{"formula": "amorphous gallium zinc oxide with an atomic Ga:Zn ratio of 1:5", "case": "Zn atom (bonded to 4 O; 3.63 Å from the defect) at an O vacancy holding one H (charge -1; as H on metal; the missing O was bonded to 4 Zn; nearest metals Zn at 1.6 Å, Zn at 1.7 Å, Zn at 1.7 Å, Zn at 2.2 Å and Zn at 3.5 Å)", "xc": "r²SCAN", "remark": "such values missed their lab check; a learned potential made the glass; metals trap two of the electrons, and in HSE06 such forms are almost never as stable as charge +1", "QCC C_Q for Zn-67 [MHz]": 26.6, "EFG tensor asymmetry": 0.84}
{"formula": "amorphous indium zinc oxide with an atomic In:Zn ratio of 1:2", "case": "Zn atom (bonded to 4 O at 1.96 to 2.04 Å) (the lower in coupling of 2 such), defect-free, quenched sample 4", "xc": "LAK on r²SCAN geometries", "remark": "such values missed their lab check; a learned potential made the glass", "QCC C_Q for Zn-67 [MHz]": 15.2}